Simulation summary

Crystal  Symmetry  Method  Result
orthorhombic MgNiGe  Pnma  DFT (r2SCAN)  nearest neighbours (Ni–Ge) 2.37 Å; nearest neighbours (Mg–Ni) 2.72 Å
tetragonal Tl4WF6  P4/mnc  r²SCAN+U  nearest neighbours (W–F) 2.08 Å; nearest neighbours (Tl–F) 2.83 Å
tetragonal MnIrZn2  I4/mmm  DFT (r2SCAN)  nearest neighbours (Ir–Zn) 2.69 Å; nearest neighbours (Mn–Zn) 2.69 Å
tetragonal Ca2BiAs  P4/mmm  r²SCAN+rVV10  nearest neighbours (Ca–As) 3.08 Å; nearest neighbours (Ca–Bi) 3.50 Å
rhombohedral Ba4YPd3O12  R-3m  DFT (r2SCAN)  nearest neighbours (Pd–O) 1.94 Å; nearest neighbours (Y–O) 2.18 Å; nearest neighbours (Ba–O) 2.93 Å
orthorhombic Y4BiSe2  Cmcm  r²SCAN+rVV10  nearest neighbours (Y–Se) 2.76 Å; nearest neighbours (Y–Bi) 3.10 Å
triclinic Cu2Fe3Nb(PO4)6  P1  r²SCAN+U  nearest neighbours (P–O) 1.50 Å; nearest neighbours (Fe–O) 1.91 Å; nearest neighbours (Nb–O) 1.91 Å; nearest neighbours (Cu–O) 1.99 Å
orthorhombic W3Cr5  Amm2  DFT (r2SCAN)  nearest neighbours (Cr–Cr) 2.59 Å; nearest neighbours (W–Cr) 2.59 Å
orthorhombic ScPaS3  Cmcm  DFT (r2SCAN)  nearest neighbours (Sc–S) 2.52 Å; nearest neighbours (Pa–S) 2.78 Å
TlHg2AlCl4  P1  r²SCAN+rVV10  nearest neighbours (Al–Cl) 2.13 Å; nearest neighbours (Hg–Hg) 3.14 Å; nearest neighbours (Tl–Hg) 3.20 Å
rhombohedral PaHCl  R-3m  r²SCAN+rVV10  nearest neighbours (H–H) 2.27 Å; nearest neighbours (Pa–H) 2.28 Å; nearest neighbours (Pa–Cl) 2.82 Å
tetragonal Zr3TiZn4  P4/mmm  DFT (r2SCAN)  nearest neighbours (Ti–Zn) 2.72 Å; nearest neighbours (Zr–Zn) 2.87 Å
orthorhombic TbNiSi2  Cmcm  DFT (r2SCAN)  nearest neighbours (Ni–Si) 2.25 Å; nearest neighbours (Tb–Si) 3.02 Å
tetragonal Zr2WSi2  P4/mbm  DFT (r2SCAN)  nearest neighbours (Si–Si) 2.42 Å; nearest neighbours (W–Si) 2.64 Å; nearest neighbours (Zr–Si) 2.66 Å
tetragonal Rh4IrAl5  P4/mmm  DFT (r2SCAN)  nearest neighbours (Rh–Al) 2.58 Å; nearest neighbours (Ir–Al) 2.59 Å
orthorhombic Ag8In4Ga  Pmm2  DFT (r2SCAN)  nearest neighbours (Ag–Ga) 2.55 Å; nearest neighbours (Ag–Ag) 2.85 Å; nearest neighbours (Ag–In) 2.86 Å; nearest neighbours (In–Ga) 3.15 Å